Q: What does r2SCAN give for RbBiBe2F8 (space group R32)?
A: The absolute value of eQV_zz/h at the bismuth nucleus is 115 MHz, the maximum bismuth nuclear quadrupole resonance (NQR) frequency is 19.2 MHz, the Be-site Vzz is -0.47 ×10²¹ V/m², the beryllium electric field gradient (EFG) asymmetry parameter is 0.00, the absolute value of eQV_zz/h at the beryllium nucleus is 0.597 MHz and the maximum beryllium nuclear quadrupole resonance (NQR) frequency is 0.299 MHz.

Q: What does r2SCAN give for NiIrCu2 (space group C2/m)?
A: The elastic stiffness constant C44 is 126 GPa, the elastic stiffness constant C55 is 70.5 GPa, the elastic stiffness constant C66 is 64.0 GPa, the elastic stiffness constant C15 is 22.7 GPa, the elastic stiffness constant C25 is 17.1 GPa and the elastic stiffness constant C35 is -55.1 GPa.